Computed values

Task: estimate the DFT (r2SCAN) result for rhombohedral Ag1 Br3 (space group R-3m, no. 166).
Answer: cell volume per atom 31.4 Å^3/atom

Task: estimate the DFT-PBEsol result for tetragonal Cu1 O2 Rb5 Te1 (space group P4/mmm, no. 123) (remark: doubtful).
Answer: ε(0) 8.4

Q: What does DFT-PBEsol give for hexagonal Ge2 Nb1 W1 (space group P-6m2, no. 187)?
A: The compression modulus is 187 GPa.

Q: What does DFT (r2SCAN) give for cubic Nb3 Pd1 (space group Pm-3n, no. 223)?
A: The cell volume per atom is 17.3 Å^3/atom.

Q: What does PBEsol+DMFT give for CuSiO3 (space group Pmma) (+1% biaxial strain in the (001) plane) (remark: not the ground state)?
A: The maximum PM-phase persistent d-shell moment is 0.858 μB and the largest instantaneous d-shell magnetic moment is 0.938 μB.

Task: estimate the DD-r2SCANH result for tetragonal H1 I2 K1 (space group I4/mcm, no. 140) (+1.5% isotropic strain within the (001) plane).
Answer: calculated energy band gap 6.01 eV

Task: estimate the Stillinger-Weber (force field) result for monoclinic Cd6 S1 Se1 Te4 (space group Cm, no. 8).
Answer: cell volume per atom 31.2 Å^3/atom

Q: What does r2SCAN+D3(BJ) give for O1-NiO2 (space group P-3m1) (+1.6% uniaxial strain along [1-100])?
A: The cell volume per atom is 9.8 Å^3/atom.